Calculated properties

coesite (SiO2) in C2/c
functional: r2SCAN meta-GGA
total (electronic + ionic) dielectric constant: 5.1
measured: SiO2 (amorphous, fused quartz): static permittivity 3.9 (at 1 MHz)

ullmannite-type IrSbSe in P213
functional: N12
ΔH_f: -0.45 eV atom⁻¹

CuIr₇ in Fm3̄m
functional: PET-OMat-S (machine-learned potential)
frequency of the lowest Γ-point optical mode (negative values denote imaginary frequencies): 74.63 cm⁻¹

ScK₂SbS₄ in P2/m
functional: r2SCAN meta-GGA
ΔH_f: -1.43 eV atom⁻¹